DFT results

compound; space group; case; theory; remark; result; experiment
KYCu2P2; P-3m1, no. 164; -; phonons alone in PBEsol, at 300 K; -; electron mean free path at room temperature 10.7 nm; -
NaCaTiTaO6; P21; -; r2SCAN; -; "shear elastic modulus 90 GPa; Young modulus 224 GPa"; -
breathing pyrochlore CuInCr4S8; -; -; r2SCAN; -; "phonon mean free path at 50% cumulative lattice thermal conductivity at room temperature (BTE, r2SCAN) 174.7 nm; r2SCAN BTE 4ph share of heat-carrying phonon scattering at room temperature 8.0 %"; -
wolframite-type MgWO4; P2/c; -; derived from AMSET without the carriers' screening of phonons (r2SCAN's bands fitted to HSE06's, with spin-orbit coupling), and from the phonons' Boltzmann equation (r2SCAN+U); -; p-type zT_max at 900 K with κ_lat extrapolated from 300 K 0.089; -
Ni2SbTe; P-6m2; -; r2SCAN, from the Fermi surface; -; average Drude plasma frequency 5.42 eV; -
Mg2WO5; Cmcm, no. 63; -; HSE06; -; mean atomic volume 12.0 Å³/atom; -
Sr3Sc2O5Br2; I4/mmm; -; HSE06+D3; -; "calculated smallest direct gap 6.04 eV; calculated density 4.86 g/cm³; E_compound − E_competing phases 6 meV per atom"; -
Co2Ga3; P-3m1, no. 164; -; r2SCAN; -; "shear elastic modulus 76 GPa; Young modulus 193 GPa"; -
chalcopyrite ZnGeAs2; I-42d; -; MPB, on r2SCAN with the gap of HSE06; the shortest wavelength that was tried; shortest wavelength with anomalous dispersion in a waveguide 1327 nm; -
AuCu3-type YIn3; Pm-3m, no. 221; -; r2SCAN; -; magnetic moment 0.00 μB per atom; -
YGeTe4; Cmc2_1, no. 36; -; r2SCAN+rVV10; -; magnetic moment 0.00 μB per atom; -
BaIn4Te7; Pmn2_1, no. 31; -; r2SCAN+rVV10; -; magnetic moment 0.00 μB per atom; -
ordered Mg0.75Cd0.25O; Pmn2_1, no. 31; -; HSE06; -; calculated E_gap 3.72 eV; -
HfTiN; Cmmm, no. 65; -; r2SCAN; -; "shear elastic modulus 114 GPa; Young modulus 289 GPa"; -
NbPd7; I4/mmm, no. 139; -; r2SCAN; -; mean atomic volume 15.1 Å³/atom; -
pseudobrookite MgTi2O5; -; temperature: 300; r2SCAN+U; -; c-axis lattice thermal conductivity at room temperature from the Boltzmann transport equation with r2SCAN+U 10.76 W/(m·K); -
Fe3Si; Fm-3m; -; r2SCAN+DMFT at 600 K with a fixed double counting, paramagnetic, with an assumed rate for phonons; -; "ρ (paramagnetic, DMFT, T = 600 K) 168 uOhm cm; paramagnetic DMFT Seebeck coefficient at 600 K -16 μV/K"; -
La2PdCu3; Imm2, no. 44; -; r2SCAN; -; K0 77 GPa; -
L12 YAl3; -; -; r2SCAN; -; "spin polarization of the current (negative for minority spin) 0.00 %; minimum directional plasma frequency 6.06 eV; maximum directional plasma frequency ωp,max 6.06 eV; resistivity scaling figure of merit ρ0 × λ 14.2 10⁻¹⁶ Ω m²; ρ × λ (best axis) 14.2 10⁻¹⁶ Ω m²; product of bulk resistivity and mean free path along the least favourable axis 14.2 10⁻¹⁶ Ω m²"; -
AsTeSe; C2/m, no. 12; -; HSE06+D3; -; enthalpy of formation -0.02 eV/atom; -
triclinic FeVO4; P-1, no. 2; -; Boltzmann equation in r2SCAN+U; -; "relative contribution of phonon coherences to the lattice thermal conductivity at room temperature (BTE, r2SCAN+U) 16.88 %; mean fractional linewidth ⟨Γ/ω⟩ at room temperature from the r2SCAN+U phonon Boltzmann equation 2.52 %"; -
K3GaTe3; P2_1/c, no. 14; -; r2SCAN; -; "shear elastic modulus 6 GPa; Young modulus 17 GPa"; -
BiInS2; R-3m, no. 166; -; r2SCAN+rVV10; -; enthalpy of formation -0.42 eV/atom; -
Fe2P2O7; P-1, no. 2; -; r2SCAN+U, with HSE06's ε∞; -; "ω_max(Γ) with LO–TO splitting 1220 cm^-1; 1/ε∞ − 1/ε_0 0.231"; -
LaPtGeSi; Cmcm, no. 63; ISPIN = 1; r2SCAN; -; mean atomic volume 20.5 Å³/atom; -
InGeSe; R-3m, no. 166; temperature: 300, grain: 20; Boltzmann equation in PET-MAD, on a structure that the potential relaxed and DFT didn't; -; "ratio of coherences' conductivity κC to total lattice thermal conductivity at room temperature (Boltzmann equation, machine-learned force field) 0.37 %; four-phonon scattering fraction for heat-carrying phonons at room temperature (BTE, MLIP) 12.8 %; phonon mean free path at which the normalized cumulative κL reaches 0.5 (BTE with an MLFF, T = 300 K) 84.2 nm; lattice thermal conductivity along the a axis at room temperature from the Boltzmann transport equation with a machine learning interatomic potential 16.30 W/(m·K); phononic thermal conductivity κph parallel to the crystallographic b axis at room temperature from the BTE with a machine learning potential (MLP) 16.30 W/(m·K); MLIP-based BTE lattice thermal conductivity along c at room temperature 1.55 W/(m·K)"; -
Tb3P2Se; P-3m1; -; anisotropic Eliashberg theory in r2SCAN; -; Tc (anisotropic Eliashberg, r2SCAN, any SOC correction included) 0.0 K; -
Sc3SiN2; P63/mmc; -; r2SCAN; -; "calculated density 3.83 g/cm³; E_compound − E_competing phases 98 meV per atom; cohesive energy (E_coh) 6.03 eV/atom; Fermi-level density of states 0.18 per eV per atom"; -
Ta2Fe3Ge; R-3m, no. 166; -; PBEsol; -; "e-ph-limited resistivity at room temperature, minimised over current direction 107.56 uOhm cm; abs(mean current spin polarization), e–ph scattering only 0.00 %; maximum current spin polarization in any direction (electron–phonon scattering only) 0.00 %"; -
Pt2NiGe; Fmmm, no. 69; -; r2SCAN with the coupling to phonons; -; γ (r2SCAN) 2.04 mJ/(mol K²); -
Y2ScN3; P-3m1, no. 164; -; B3LYP; -; "optical dielectric constant 7.99; frequency of the lowest-lying optic mode at the zone centre 123 cm^-1; ω_max(Γ) with LO–TO splitting 609 cm^-1"; -
KAs; P212121; -; HSE06; -; enthalpy of formation -0.50 eV/atom; formation enthalpy = -102.9 kJ/mol, or -0.5332 eV/atom (298 K)